Computed values

[r²SCAN] Ga2CuInO4 (P-6m2), neutral copper-on-gallium antisite, relative to the pure elements, supercell of 32 atoms (remark: doubtful: it includes the strain energy of another functional's geometry): formation energy = 3.7 eV
[rev-vdW-DF2] ordered BiSbS1.5Te1.5 (Cm), neutral vacant sulfur site (site 1 of 3), relative to the pure elements, supercell of 30 atoms: formation energy = 2.0 eV